First-principles data

NiNb (R-3m, rhombohedral); r²SCAN; incompressibility: 208 GPa
GaSrAsO (P6_3mc, hexagonal); r²SCAN; cell volume per atom: 21 Å³/atom
Mg14GaAl (P-6m2); r²SCAN; shear modulus G: 20 GPa; Young's modulus: 51.7 GPa
ZnTi6N4 (P63/mmc); r²SCAN; ΔH_f: -1.5 eV atom⁻¹
Sr2NBr (R-3m, rhombohedral); r²SCAN; volumetric mass density: 4.55 g/cm³; energy relative to competing phases: -109 meV/atom; cohesion energy: 3.95 eV atom⁻¹
V2LuO6 (P-1, triclinic); r2SCAN+U; ΔH_f: -2.9 eV atom⁻¹
tetragonal inverse Heusler SnRhMn2; r²SCAN; cell volume per atom: 16 Å³/atom
In2GeSe4 (C2/c); optB86b-vdW; volumetric mass density: 5.86 g/cm³; energy relative to competing phases: 12 meV/atom
ilmenite SnCdO3, (0001) surface; r²SCAN; E_surf: 0.7 J m-2
NbTi5C3 (C2/m, monoclinic); r²SCAN; incompressibility: 148 GPa
GaBeCuSe3 (Cc, monoclinic); r2SCAN+rVV10 (remark: the crystal is unstable); energy release (−ΔE) on reactive uptake of O2: 8.62 eV per molecule
SrKP3O9 (P-1, triclinic); r2SCAN+rVV10; shear modulus G: 28 GPa; Young's modulus: 72 GPa
Ir5Ru4 (I4/mmm, tetragonal); derived from the RPA on the volume (on r2SCAN's orbitals); mass density ρ within the random phase approximation (RPA): 18.00 g/cm³
In2AsP (P-4m2, tetragonal); G₀W₀@r2SCAN (with r2SCAN's spin-orbit coupling added); calculated minimum direct band gap (G0W0+SOC): 0.83 eV; calculated difference between the direct and fundamental band gaps (G0W0+SOC): 0.00 eV
angelellite (Fe4O11As2), transition: Néel; HSE06 fit to orders; Néel temperature in the mean-field approximation from a fit to HSE06 energies of magnetic configurations: 688 K; paramagnetic Curie temperature θ_p by energy-mapping analysis with HSE06: -535 K; magnon band width W_mag (HSE06 fit to spin configurations): 60 meV; spin-wave velocity v_sw from exchange constants fitted to magnetic orders in HSE06: 9.5 km/s
GaZnMn (P6_3/mmc, hexagonal), (11-20) surface; r²SCAN; E_surf: 0.9 J m-2
Fe3Pd4Cu (P4/mmm); r²SCAN; ΔH_f: -0.1 eV atom⁻¹
ZnMg2As2 (P2_1/m, monoclinic); DD-RSH-CAM with spin-orbit coupling; calculated excess of the smallest direct bandgap over the fundamental bandgap at the DD-RSH-CAM level: 0.28 eV
ScDySb (P4/nmm, tetragonal); r²SCAN; incompressibility: 75 GPa
Ga2MnF6 (C2/c, monoclinic), (11-1) surface; r2SCAN+U; E_surf: 0.6 J m-2
AgSbO3 (C2/m, monoclinic); r²SCAN; ΔH_f: -1.1 eV atom⁻¹
ScCo2Si2 (I4/mmm), (105) surface, no spin; r²SCAN; work function φ: 4.2 eV
Ir2ScO6 (P-31m, trigonal); r²SCAN; magnetic moment per atom: 0.0 μ_B/atom
AlFe3Sc2 (P6_3/mmc, hexagonal); r²SCAN; largest site-resolved magnetic moment: 2.42 μB; J_s: 0.00 T; modulus of the electron spin polarization P(E_F): 0.00 %; ferromagnetic stabilization energy relative to the lowest competing magnetic order: -22 meV per magnetic atom